1. rutile TiO$_{2}$, (111) layer strained 50% of the way to a lattice match with RuO$_{2}$, symmetry C2/m, ideal rutile parent-cell axes, a ≤ b: PBEsol on r²SCAN+rVV10 geometries (remark: this method missed its lab check; its symmetry isn't settled) ε$_{∞}$,aa 7.38, high-frequency dielectric constant along b 7.38, clamped-ion dielectric constant in the c direction 8.74